First-principles data

The (100) surface of Fe2Ni (C2/m) (6.1 Å film) was studied in GGA-PBE (remark: doubtful: it includes the strain energy of another functional's geometry), where its surface energy γ equals 2.0 J/m2.
The (0001) face of beta-trisilicon tetranitride (film 7.3 angstroms in thickness) was studied in GGA-PBEsol, where its surface energy γ equals 2.9 J/m2. As measured, Si3N4 (phase not stated) has a mean surface energy of 1.8 J/m² (clean powder).
Within MACE-MPA-0 (machine-learned potential), the (001) face of SnBi (Cmce, No. 64) (film 6.5 angstroms in thickness) is found to have a surface energy γ of 0.2 J/m2.
The (100) face of Ni2Cu5 (C2/m, No. 12) (film 8.2 angstroms in thickness) was studied in MACE-MPA-0 (machine-learned potential), where its surface energy γ equals 1.7 J/m2.
The (10-10) face of wurtzite aluminium arsenide (film 3.5 angstroms in thickness) was studied in SevenNet-l3i5 (machine-learned potential), where its surface energy γ equals 0.5 J/m2.
Within GGA-PBE, the (010) surface of SnSiO4 (Cmmm) (9.7 Å film) (remark: doubtful: it includes the strain energy of another functional's geometry) is found to have a surface energy γ of 1.2 J/m2.
The (100) face of lanthanum silver oxysulfide (P4/nmm, No. 129) (film 4.1 angstroms in thickness) was studied in GGA-PBE, where its surface energy γ equals 0.6 J/m2.
The (001) face of C54 titanium disilicide (film 6.4 angstroms in thickness) was studied in PET-OMat-S (machine-learned potential), where its surface energy γ equals 1.7 J/m2.
The (010) face of ordered W0.5Mo0.5 (Cmmm, No. 65) (film 11.1 angstroms in thickness) was studied in r²SCAN (remark: doubtful: it includes the strain energy of another functional's geometry), where its surface energy γ equals 3.2 J/m2.
Within DFT-LDA, the (010) face of HfZrTiN3 (Imm2, No. 44) (film 6.7 angstroms in thickness) (remark: doubtful: it includes the strain energy of another functional's geometry) is found to have a surface energy γ of 1.9 J/m2.
Within revPBE, the (001) face of fcc elemental lithium (film 19.4 angstroms in thickness) is found to have a surface energy γ of 0.4 J/m2.
Within GGA-PBEsol, the (11-20) face of AlB2-type niobium diboride (P6/mmm, No. 191) (film 7.7 angstroms in thickness) is found to have a surface energy γ of 2.9 J/m2.
Within r²SCAN, the (100) surface of GaAl4P5 (Imm2) (3.9 Å film) is found to have a surface energy γ of 0.8 J/m2.
The (10-10) face of CoCu (P-3m1, No. 164) (film 8.6 angstroms in thickness) was studied in SevenNet-l3i5 (machine-learned potential), where its surface energy γ equals 1.9 J/m2.
Within MACE-MPA-0 (machine-learned potential), the (11-20) face of ordered AlP0.75As0.25 (R3m, No. 160) (film 9.8 angstroms in thickness) is found to have a surface energy γ of 0.8 J/m2.
The (0001) face of CrSi2-type tantalum digermanide (film 6.7 angstroms in thickness) was studied in r²SCAN+rVV10 (remark: doubtful: it includes the strain energy of another functional's geometry), where its surface energy γ equals 2.2 J/m2.
Within PET-OMAD-S+D3(BJ) (machine-learned potential), the (100) surface of SrAgSeF (P4/nmm) (8.4 Å film) is found to have a surface energy γ of 1.1 J/m2.
Within GGA-PBEsol, the (11-20) face of In3PAsSb (P3m1, No. 156) (film 8.7 angstroms in thickness) is found to have a surface energy γ of 0.5 J/m2.
The (11-20) face of TaNbCP (P-6m2, No. 187) (film 8.1 angstroms in thickness) was studied in SevenNet-l3i5 (machine-learned potential) (remark: doubtful: the cells may differ in a second way, such as a distortion that only some of them made, so their differences needn't come from the stated change), where its surface energy γ equals 0.6 J/m2.
The (10-10) surface of Mg2SnS3 (P-3m1) (6.6 Å film) was studied in r²SCAN, where its surface energy γ equals 0.5 J/m2.
The (010) face of TiPtSi2 (Pmn2_1, No. 31) (film 11.2 angstroms in thickness) was studied in WC (remark: doubtful: it includes the strain energy of another functional's geometry), where its surface energy γ equals 1.7 J/m2.
The (110) surface of CoNiB (Fmmm) (3.6 Å film) was studied in MACE-MPA-0 (machine-learned potential), where its surface energy γ equals 2.4 J/m2.
The (100) face of IrGa3 (P4_2/mnm, No. 136) (film 13.0 angstroms in thickness) was studied in r²SCAN (remark: doubtful: it includes the strain energy of another functional's geometry), where its surface energy γ equals 1.5 J/m2.
The (10-10) face of Mo3CP2 (R32, No. 155) (film 6.2 angstroms in thickness) was studied in MACE-MPA-0 (machine-learned potential), where its surface energy γ equals 2.0 J/m2.